Simulation summary

compound	symmetry	method	bulk modulus B$_0$ [GPa]
ordered Mg$_{1.5}$Zn$_{0.5}$SnO$_4$	R-3m, no. 166	DFT (PBE)	142
MgMnRh4O8	F-43m	MACE-MPA-0 (machine-learned potential)	165